First-principles data

At the PBEsol ΔSCF on r2SCAN geometries level, rhodium at an interstitial site (Rh(i)) in hexagonal GaN (charge -1, atom: Ga with 4 N at 1.93 to 2.01 Å and 1 Rh at 2.49 Å, 2.5 Å from the defect) (remark: such values missed their lab check, which had only other elements) shows a Ga 2p core-level shift relative to the perfect crystal of -0.82 eV.
At the LAK ΔSCF on r2SCAN geometries level, a Ga atom (with a share of the trapped electrons; neighbours O at 1.88, 1.93 and 1.95 Å; nearest metal Zn at 2.42 Å; 2.78 Å from the defect) at interstitial H (charge -1; as a hydroxyl; nearest metals Ga at 2.4 Å, Ga at 2.6 Å, Ga at 2.8 Å, Ga at 2.9 Å and Ga at 3.1 Å) in gallium zinc oxide (amorphous, 2 Ga per 1 Zn) (remark: not checked against measurements; a learned potential made the glass; metals trap two of the electrons; without the cell's charged background, about 0.2 eV higher per unit of positive charge) shows a Ga 2p chemical shift in binding energy, referenced to the average of all Ga sites in the defect-free film of -1.07 eV.
At the LAK ΔSCF on r2SCAN geometries level, a Ga atom (neighbours O at 1.86, 1.87 and 1.93 Å; H at 1.53 Å; nearest metal Ga at 2.81 Å; 1.53 Å from the defect) at interstitial H (charge -1; as H on metal; nearest metals Ga at 1.5 Å, Zn at 2.2 Å, Ga at 2.7 Å, Ga at 3.0 Å and Ga at 3.3 Å) in gallium zinc oxide (amorphous, 5 Ga per 1 Zn) (remark: not checked against measurements; a learned potential made the glass; usually not the lowest form at this charge; includes a lasting rearrangement of the glass; without the cell's charged background, about 0.2 eV higher per unit of positive charge) shows a Ga 2p chemical shift in binding energy, referenced to the average of all Ga sites in the defect-free film of -0.02 eV.
According to PBEsol ΔSCF on HSE06 geometries, a Ga atom (bonded to 5 O at 1.87 to 2.07 Å; bonded to the added O; 2.9 Å into the amorphous InGaZnO4 from the interface) at interstitial O (charge -2; 4.4 Å into the amorphous InGaZnO4 from the interface) in a stack of a-SiO2 on a-InGaZnO4 (remark: atoms' shifts narrowly missed their lab check; one small model of the interface; atoms move off their sites) has a defect-induced shift in the Ga 2p binding energy of the same atom of -0.84 eV, a Ga 2p binding-energy shift excluding final-state screening, vs. the same atom with no defect of -0.90 eV and a final-state relaxation contribution to the Ga 2p BE shift vs. the same atom with no defect of 0.06 eV.
According to HSE06 ΔSCF, a Ga atom (bonded to 3 O at 1.89 to 1.92 Å and 1 In at 2.71 Å; 1.8 Å from the defect's centre; 1.2 Å into the amorphous In3GaZn2O8 from the interface) at an O vacancy (charge 0; 1.1 Å into the amorphous In3GaZn2O8 from the interface) in a stack of a-Al2O3 on a-In3GaZn2O8 (remark: atoms' shifts narrowly missed their lab check; one small model of the interface; includes a wider rearrangement of the stack; atoms move off their sites) has a defect-induced shift in the Ga 2p binding energy of the same atom of -0.64 eV.
According to LAK ΔSCF on r2SCAN geometries, a Ga atom (neighbours O at 1.83, 1.88 and 1.89 Å; H at 1.62 Å; nearest metal Zn at 2.82 Å; 1.62 Å from the defect) at an O vacancy holding one H (charge -1; as H on metal; the missing O was bonded to 1 Ga and 3 Zn; nearest metals Ga at 1.8 Å, Zn at 2.1 Å, Zn at 2.2 Å, Zn at 2.8 Å and Zn at 3.2 Å) in gallium zinc oxide (amorphous, 1 Ga per 2 Zn) (remark: not checked against measurements; a learned potential made the glass; metals trap two of the electrons, and in HSE06 such forms are almost never as stable as charge +1; without the cell's charged background, about 0.2 eV higher per unit of positive charge) has a Ga 2p chemical shift in binding energy, referenced to the average of all Ga sites in the defect-free film of 0.20 eV.
At the LAK ΔSCF on r2SCAN geometries level, a Ga atom (neighbours O at 1.83, 1.85 and 1.86 Å; H at 1.71 Å; nearest metal In at 3.04 Å; 1.71 Å from the defect) at an O vacancy holding one H (charge +1; as H on metal; the missing O was bonded to 2 Ga and 1 Zn; nearest metals Ga at 1.9 Å, Ga at 1.9 Å, Zn at 2.3 Å, Zn at 3.6 Å and Zn at 3.7 Å) in amorphous In-Ga-Zn oxide (In:Ga:Zn = 1:4:1) (remark: not checked against measurements; a learned potential made the glass; without the cell's charged background, about 0.2 eV higher per unit of positive charge) shows a Ga 2p chemical shift in binding energy, referenced to the average of all Ga sites in the defect-free film of 0.55 eV.
According to HSE06 ΔSCF on r2SCAN geometries, a Ga atom (neighbours O at 1.83, 1.83 and 1.84 Å; H at 1.68 Å; nearest metal Ga at 3.00 Å; 1.68 Å from the defect) at an O vacancy holding two H (charge +2; as one H on metal and a hydroxyl; the missing O was bonded to 3 Ga; nearest metals Ga at 2.0 Å, Ga at 2.1 Å, Ga at 2.3 Å, Ga at 2.8 Å and Ga at 3.1 Å) in indium gallium oxide (amorphous, 1 In per 2 Ga) (remark: not checked against measurements; a learned potential made the glass; without the cell's charged background, about 0.2 eV higher per unit of positive charge) has a Ga 2p chemical shift in binding energy, referenced to the average of all Ga sites in the defect-free film of 0.36 eV.
At the LAK ΔSCF on r2SCAN geometries level, the nearest metal to an H on metal at an O vacancy holding two H (charge 0) in amorphous In-Ga-Zn oxide (In:Ga:Zn = 3:2:1) (remark: not checked against measurements; a learned potential made the glass; some sites include a lasting rearrangement of the glass) shows a mean Ga 2p core-level binding-energy shift over 9 Ga sites (relative to the Ga mean in the defect-free film) of -0.02 eV, a min. ΔBE(Ga 2p) (9 Ga sites, vs. mean Ga BE of the defect-free film) of -0.18 eV, a highest Ga 2p core-level shift among 9 Ga sites, relative to the mean Ga 2p binding energy of the defect-free film of 0.23 eV and a 1σ spread of the Ga 2p core-level binding-energy shift over 9 sites where that atom is Ga of 0.13 eV.
At the HSE06 ΔSCF on r2SCAN geometries level, a Ga atom (with a share of the trapped electrons; neighbours O at 1.93, 2.03, 2.03 and 2.07 Å; nearest metal Ga at 2.60 Å; 1.21 Å from the defect) at an O vacancy with one H 3.7 Å away (charge -1; as H on metal; the missing O was bonded to 1 In, 1 Ga and 2 Zn; the metals nearest to the vacant site are Ga at 1.2 Å, Ga at 1.7 Å, Ga at 2.8 Å, Zn at 3.0 Å and In at 3.3 Å) in amorphous InGaZnO4 (cooled at 3 K/ps) (remark: not checked against measurements; a learned potential made the glass; it may ionize in a larger cell; metals trap two of the electrons, and in HSE06 such forms are almost never as stable as charge +1; without the cell's charged background, about 0.2 eV higher per unit of positive charge) shows a Ga 2p chemical shift in binding energy, referenced to the average of all Ga sites in the defect-free film of -0.49 eV.